Simulation summary

WHf₁₅O₃₂ in Cm, monoclinic was studied in r²SCAN (remark: the magnetic order is undecided), where its net spin moment equals 0.0 μB per atom.
SrSbF₅ in Pbcm, orthorhombic was studied in r2SCAN+rVV10, where its net spin moment equals 0.0 μB per atom.
Within r²SCAN, pyrochlore Ir₂La₂O₇ (remark: the magnetic order is undecided) is found to have a net spin moment of 0.0 μB per atom.
Within r2SCAN+rVV10, RhAsPo in P2₁3, cubic is found to have a net spin moment of 0.0 μB per atom.